* HfZr2MoC4 [R3m], (11-20) surface, 4.8 Å film: r2SCAN+SOC calculated band gap E_g 0.0 eV
* hexagonal Pt3Pd [P6_3/mmc, no. 194], (0001) surface plane, film thickness 7.0 Å: r2SCAN+SOC calculated band gap E_g 0.0 eV
* trigonal AlGaN2 [P3m1, no. 156], (11-20) surface plane, film thickness 7.9 Å: DFT (LDA) calculated band gap E_g 2.1 eV
* monoclinic IrSi [P2_1/c, no. 14], (100) surface plane, film thickness 8.4 Å: hybrid DFT (HSE06) calculated band gap E_g 0.0 eV